r2SCAN meta-GGA run on cubic C (Fd-3m), W on C's site at the 90° Shockley partial, Burgers vector 1/6⟨112⟩, line along ⟨110⟩, glide plane (111), core structure: glide set, with the double-period reconstruction, one defect per 10.1 Å of line finished: nearest-neighbor distance of W in bulk, q = 0 = 1.86 angstrom, Löwdin partial charge of W in the bulk for the 0 charge state = 0.85 e, Hirshfeld-projected atomic moment of tungsten in the bulk for defect charge 0 = 1.30 μ_B, V_rel in bulk (charge state 0) = 15.5 Å3
r2SCAN meta-GGA run on hexagonal SiC (P63mc), W on Si's site at the Si core of the basal 90° Shockley partial, 4H polytype, Burgers vector 1/3⟨1-100⟩, line along ⟨11-20⟩, glide plane (0001), core structure: glide set, with the single-period reconstruction, one defect per 12.3 Å of line finished: shortest interatomic distance to W at the core in charge state 0 = 1.99 angstrom, Loewdin partial charge of the tungsten atom at the dislocation core, for overall defect charge 0 = 0.86 e, Hirshfeld μ(W), core site, charge state 0 = 1.06 μ_B, core-centre distance of the minimum-energy site, charge 0 = 1.2 angstrom, ΔV/V (Voronoi) of its most favorable site in the clean core (q = 0) = 10.5 %